Calculated properties

formula & space group & functional & remark & result \\
\hline
CoSi$_2$Al$_6$ & P$\bar{6}$2m, No. 189 & SevenNet-0 (machine-learned potential) & - & single-crystal elastic constant C44 5.91 GPa; Poisson's ratio (Hill) 0.430; polycrystalline longitudinal sound velocity 5.435 km s⁻¹; shear sound speed (polycrystalline) 1.900 km s⁻¹; Debye temperature from elastic constants 258.7 K \\
Cd5SSeTe3 & R3m & DFT-PBEsol & - & single-crystal elastic constant C44 12.44 GPa; Poisson's ratio (Hill) 0.355; polycrystalline longitudinal sound velocity 3.386 km s⁻¹; shear sound speed (polycrystalline) 1.606 km s⁻¹; Debye temperature from elastic constants 171.4 K \\
Mo$_6$BGe$_2$ & P$\bar{3}$1m, No. 162 & PET-MAD-S 1.6 (machine-learned potential) & - & single-crystal elastic constant C44 69.25 GPa; highest Γ-point phonon frequency of the simulation cell 682.3 cm-1; Poisson's ratio (Hill) 0.326; polycrystalline longitudinal sound velocity 5.156 km s⁻¹; shear sound speed (polycrystalline) 2.622 km s⁻¹; Debye temperature from elastic constants 344.4 K \\
In$_5$As$_2$Sb$_3$ & R3m, No. 160 & MACE-MPA-0 (machine-learned potential) & - & single-crystal elastic constant C44 15.57 GPa; Poisson's ratio (Hill) 0.322; Vickers hardness (empirical model) 2.683 GPa; polycrystalline longitudinal sound velocity 3.541 km s⁻¹; shear sound speed (polycrystalline) 1.816 km s⁻¹; Debye temperature from elastic constants 187.7 K \\
TiPdIn & P63/mmc & MACE-MPA-0 (machine-learned potential) & - & single-crystal elastic constant C44 20.54 GPa; Poisson's ratio (Hill) 0.368; polycrystalline longitudinal sound velocity 4.239 km s⁻¹; shear sound speed (polycrystalline) 1.939 km s⁻¹; Debye temperature from elastic constants 250.4 K \\
Rh$_4$V & I4/m, No. 87 & PET-OMat-S (machine-learned potential) & - & single-crystal elastic constant C44 169.3 GPa; Poisson's ratio (Hill) 0.281; polycrystalline longitudinal sound velocity 6.063 km s⁻¹; shear sound speed (polycrystalline) 3.349 km s⁻¹; Debye temperature from elastic constants 462.4 K \\
SnSrAg$_2$Cl$_6$ & R3, No. 146 & PET-MAD-S 1.6 (machine-learned potential) & - & single-crystal elastic constant C44 7.33 GPa; Poisson's ratio (Hill) 0.415; polycrystalline longitudinal sound velocity 3.132 km s⁻¹; shear sound speed (polycrystalline) 1.195 km s⁻¹; Debye temperature from elastic constants 133.3 K \\
Pd$_5$FeV$_2$ & I4/mmm, No. 139 & DFT-r2SCAN & doubtful & single-crystal elastic constant C44 92.81 GPa; Poisson's ratio (Hill) 0.313; polycrystalline longitudinal sound velocity 5.192 km s⁻¹; shear sound speed (polycrystalline) 2.706 km s⁻¹; Debye temperature from elastic constants 370.2 K \\
LiBSiS$_4$ & I$\bar{4}$, No. 82 & PET-OMAD-S (machine-learned potential) & - & single-crystal elastic constant C44 30.83 GPa; Poisson's ratio (Hill) 0.291; polycrystalline longitudinal sound velocity 5.736 km s⁻¹; shear sound speed (polycrystalline) 3.115 km s⁻¹; Debye temperature from elastic constants 394.5 K \\
Al$_4$Cu$_2$AgIr & P3m1, No. 156 & PET-OMat-S (machine-learned potential) & - & single-crystal elastic constant C44 44.13 GPa; Poisson's ratio (Hill) 0.332; polycrystalline longitudinal sound velocity 5.003 km s⁻¹; shear sound speed (polycrystalline) 2.511 km s⁻¹; Debye temperature from elastic constants 337.7 K \\
RuTi$_2$Zr & P4/mmm, No. 123 & PET-OMat-S (machine-learned potential) & - & single-crystal elastic constant C44 57.82 GPa; Poisson's ratio (Hill) 0.305; polycrystalline longitudinal sound velocity 5.497 km s⁻¹; shear sound speed (polycrystalline) 2.913 km s⁻¹; Debye temperature from elastic constants 374.9 K \\
VMo3Ru4 & P-6m2 & DFT-HSE06 & doubtful & single-crystal elastic constant C44 96.63 GPa; Poisson's ratio (Hill) 0.330; polycrystalline longitudinal sound velocity 6.399 km s⁻¹; shear sound speed (polycrystalline) 3.223 km s⁻¹; Debye temperature from elastic constants 445.7 K \\